Computed values

Crystal; Space group; Theory; Theoretical E_gap [eV]
Na2MoO2F4; P21/c; HSE06; 5.26
SrLuCuSe2S; Cmcm; r²SCAN; 1.36